Computed values

compound; symmetry; case; functional; result
orthorhombic gallium orthovanadate (GaVO4); #63; O interstitial (O_i); r2SCAN with HSE06 band edges; "zero phonon line (hole capture at charge -2) 2.87 eV; relaxation energy (hole capture at charge -2) 0.96 eV; mean phonon energy (hole capture at charge -2) 66 meV; lower bound on the Huang Rhys factor (hole capture at charge -2) 14.5; classical barrier to nonradiative capture (hole capture at charge -2) 0.96 eV; emission peak if radiative (hole capture at charge -2) 1.91 eV"
tetragonal CdMgSi2P4; #82; missing P atom (v_P); r2SCAN with HSE06 band edges; "zero phonon line (electron capture at charge +1) 1.09 eV; relaxation energy (electron capture at charge +1) 0.31 eV; mean phonon energy (electron capture at charge +1) 31 meV; lower bound on the Huang Rhys factor (electron capture at charge +1) 10.0; classical barrier to nonradiative capture (electron capture at charge +1) 0.48 eV; emission peak if radiative (electron capture at charge +1) 0.78 eV"
kesterite-type CZGeS; -; Sb on the Ge site (Sb_Ge); r2SCAN with HSE06 band edges; "zero phonon line (electron capture at charge +1) 1.05 eV; relaxation energy (electron capture at charge +1) 0.27 eV; mean phonon energy (electron capture at charge +1) 39 meV; lower bound on the Huang Rhys factor (electron capture at charge +1) 6.9; classical barrier to nonradiative capture (electron capture at charge +1) 0.57 eV; emission peak if radiative (electron capture at charge +1) 0.78 eV"
orthorhombic Cd4TeSe3; #25; antisite Se on the Cd sublattice (Se_Cd), Wyckoff site 1a, x = 0, y = 0, z = 0; r2SCAN+rVV10 with HSE06 band edges; "zero phonon line (electron capture at charge +1) 1.02 eV; relaxation energy (electron capture at charge +1) 0.55 eV; mean phonon energy (electron capture at charge +1) 16 meV; classical barrier to nonradiative capture (electron capture at charge +1) 0.10 eV; emission peak if radiative (electron capture at charge +1) 0.46 eV; emission width at 300 K (electron capture at charge +1) 0.40 eV"